vanadium oxytrifluoride in Pnc2, +1.5% equibiaxial strain in (100), other strain components zero
functional: PBE+D3(BJ)
energy relative to the unstrained cell: -0.474 meV/atom
mean in-plane stress, positive in tension: 0.309 GPa

Cd4Se2STe in Pmm2, -1.5% uniaxial strain along [100]
functional: DFT (PBE)
energy relative to the unstrained cell: 1.022 meV/atom
uniaxial stress, positive in tension: -0.649 GPa

thallium iodide, two-dimensional (2D) nanosheet, +3% in-plane biaxial strain
functional: r2SCAN meta-GGA
energy relative to the unstrained cell: 8.783 meV/atom
mean in-plane stress, positive in tension: 0.708 N/m

Hf2InSc2N5 in R-3m, under uniaxial strain of +2% in the [11-20] direction, other dimensions fixed
functional: MACE-MPA-0 (machine-learned potential)
energy relative to the unstrained cell: 5.419 meV/atom
uniaxial stress, positive in tension: 6.278 GPa

Ga5AlP6 in P3m1, +1% biaxial strain in the (0001) plane, other dimensions held
functional: GFN1-xTB (tight binding)
energy relative to the unstrained cell: 2.336 meV/atom
mean in-plane stress, positive in tension: 1.631 GPa

HfWO4 in Cmmm, biaxially strained by +1.2% in the (001) plane
functional: MACE-MPA-0 (machine-learned potential)
remark: doubtful: it relaxed to a cell whose proportions differ from the given one's by over 8%
energy relative to the unstrained cell: 2.635 meV/atom
mean in-plane stress, positive in tension: 2.760 GPa

TaAs2 in C2/m, +0.8% biaxial strain in the (010) plane
functional: PET-OMAD-S+D3(BJ) (machine-learned potential)
energy relative to the unstrained cell: 1.989 meV/atom
mean in-plane stress, positive in tension: 2.325 GPa

Ni3CoGeSi3 in Pm, biaxially strained by +1% in the (001) plane
functional: DFT (PBEsol)
energy relative to the unstrained cell: 2.201 meV/atom
mean in-plane stress, positive in tension: 2.962 GPa

PtSnZr2S8 in C2/m, biaxially strained by +1.2% in the (100) plane
functional: DFT (PBE)
energy relative to the unstrained cell: 1.484 meV/atom
mean in-plane stress, positive in tension: 0.840 GPa

MoW2O9 in Cmmm, biaxially strained by -0.75% in the (001) plane
functional: DFT (PBEsol)
energy relative to the unstrained cell: 2.753 meV/atom
mean in-plane stress, positive in tension: -3.557 GPa

B-niobium pentoxide in C2/c, under uniaxial strain of +2% in the [010] direction, other dimensions fixed
functional: CHGNet 0.3.0 (machine-learned potential)
energy relative to the unstrained cell: 2.225 meV/atom
uniaxial stress, positive in tension: 2.761 GPa

bismuth tungstate in Cmce, uniaxially strained by +1% along [001]
functional: PET-OMat-S (machine-learned potential)
energy relative to the unstrained cell: 0.813 meV/atom
uniaxial stress, positive in tension: 1.873 GPa

SnGeSeTe in R3m, biaxially strained by +1.5% in the (0001) plane
functional: DFT (PBEsol)
energy relative to the unstrained cell: 2.995 meV/atom
mean in-plane stress, positive in tension: 1.258 GPa

Pt4CoFe3 in C2/m, under uniaxial strain of +1% in the [001] direction, other dimensions fixed
functional: PET-OMat-S (machine-learned potential)
energy relative to the unstrained cell: 1.451 meV/atom
uniaxial stress, positive in tension: 3.280 GPa

IGZO in R3m, biaxially strained by +0.75% in the (0001) plane
functional: RPBE
remark: doubtful: it includes the strain energy of another functional's geometry
energy relative to the unstrained cell: -1.273 meV/atom

Al2GaN3 in C222, biaxially strained by +1% in the (100) plane
functional: PET-OMat-S (machine-learned potential)
energy relative to the unstrained cell: 1.998 meV/atom
mean in-plane stress, positive in tension: 2.793 GPa

MnFeAl2 in P4/mmm, -0.5% uniaxial strain along [100]
functional: PET-OMat-S (machine-learned potential)
energy relative to the unstrained cell: 0.175 meV/atom
uniaxial stress, positive in tension: -0.858 GPa

magnesium plumbide in Fm-3m, biaxially strained by -1.5% in the (001) plane
functional: DFT (PBE)
energy relative to the unstrained cell: 2.377 meV/atom
mean in-plane stress, positive in tension: -0.981 GPa

ReWS4, two-dimensional (2D) nanosheet, -1% uniaxial strain along the shortest lattice vector
functional: MACE-MPA-0 (machine-learned potential)
energy relative to the unstrained cell: 0.915 meV/atom
uniaxial stress, positive in tension: -0.991 N/m

SnGeSi6 in Cm, +0.8% biaxial strain in the (010) plane
functional: GFN1-xTB (tight binding)
energy relative to the unstrained cell: 1.401 meV/atom
mean in-plane stress, positive in tension: 1.184 GPa

Mo2W2S3Se5 in P3m1, biaxially strained by -1.5% in the (0001) plane
functional: PET-OMat-S+D3(BJ) (machine-learned potential)
energy relative to the unstrained cell: 6.319 meV/atom
mean in-plane stress, positive in tension: -3.652 GPa

perovskite AlTi3N, under uniaxial strain of +3% in the [110] direction, other dimensions fixed
functional: SevenNet-l3i5 (machine-learned potential)
energy relative to the unstrained cell: 9.188 meV/atom
uniaxial stress, positive in tension: 6.643 GPa

ZrO2 in P42/nmc, -2.4% biaxial strain in the (001) plane
functional: MACE-MPA-0 (machine-learned potential)
energy relative to the unstrained cell: 21.73 meV/atom
mean in-plane stress, positive in tension: -12.66 GPa

HfTiN2 in P4/mmm, +3% biaxial strain in the (001) plane
functional: DFT (PBEsol)
remark: doubtful
energy relative to the unstrained cell: 34.30 meV/atom

akimotoite (magnesium metasilicate) in R-3, biaxially strained by +1.5% in the (0001) plane
functional: DFT (PBEsol)
energy relative to the unstrained cell: 6.277 meV/atom
mean in-plane stress, positive in tension: 7.844 GPa

Ni5Sc in P6/mmm, uniaxially strained by -2.4% along [0001]
functional: PET-OMat-S (machine-learned potential)
energy relative to the unstrained cell: 6.429 meV/atom
uniaxial stress, positive in tension: -6.676 GPa

InBN2 in Cm, +3% uniaxial strain along [010]
functional: MACE-MPA-0 (machine-learned potential)
energy relative to the unstrained cell: 13.13 meV/atom
uniaxial stress, positive in tension: 11.66 GPa

NiCoFe3 in Fmm2, biaxially strained by -3.6% in the (100) plane
functional: PET-OMat-S (machine-learned potential)
energy relative to the unstrained cell: 8.484 meV/atom
mean in-plane stress, positive in tension: -2.706 GPa

B2 cobalt aluminide in Pm-3m, under uniaxial strain of +2.25% in the [001] direction, other dimensions fixed
functional: MEAM (force field)
energy relative to the unstrained cell: 4.574 meV/atom
uniaxial stress, positive in tension: 5.356 GPa

GeSiO4 in Cmmm, uniaxially strained by -1% along [100]
functional: PET-OMat-S+D3(BJ) (machine-learned potential)
energy relative to the unstrained cell: 1.297 meV/atom
uniaxial stress, positive in tension: -4.850 GPa

GaAl3O6 in R3, +3% uniaxial strain along [0001]
functional: DFT (PBEsol)
energy relative to the unstrained cell: 9.015 meV/atom
uniaxial stress, positive in tension: 11.29 GPa

tetragonal silver(II) oxide, biaxially strained by +1.5% in the (100) plane
functional: DFT (PBEsol)
energy relative to the unstrained cell: 1.092 meV/atom
mean in-plane stress, positive in tension: 1.034 GPa